Simulation summary

amorphous In-Ga-Zn oxide (In:Ga:Zn = 2:1:1), O atom (neighbours In at 2.07 Å (which has 5 O), In at 2.11 Å (5 O), In at 2.18 Å (6 O)), defect-free, quenched sample 1, 1 eV broadening, energy scale calibrated to ZnO's measured peak
functional: r²SCAN with half a core hole
remark: such values missed their lab check; a learned potential made the glass
rising-edge energy at 0.25 Mb in the O K-edge absorption spectrum: 530.72 eV
spectral centroid E_c of the oxygen K-edge absorption in the range 528 to 548 eV: 538.25 eV
oxygen K-edge absorption peak energy (1st of 3 peaks): 532.7 eV
energy position of oxygen K-edge XANES peak 2 of 3: 537.3 eV
O K-edge absorption peak energy (3rd of 3 peaks): 539.5 eV

an isolated pair of neutral Na and Hf atoms, lowest electronic state found, positive if the Hf end is positive
functional: scalar-relativistic r²SCAN
net electric dipole at a pair distance of 2 Å: -2.67 D
net electric dipole at a pair distance of 2.2 Å: -3.04 D
net electric dipole at a pair distance of 2.4 Å: -3.31 D
net electric dipole at a pair distance of 2.6 Å: -2.06 D
net electric dipole at a pair distance of 2.8 Å: -2.17 D